Simulation summary

| Compound | Case | Theory | Calculated bandgap [eV] | measured |
|---|---|---|---|---|
| wurtzite CdS | (101̄0) slab, 7.3 Å thick film | PBE0@PBE | 3.2 | bulk CdS (wurtzite, P63mc): band gap 2.42 eV (at Γ) |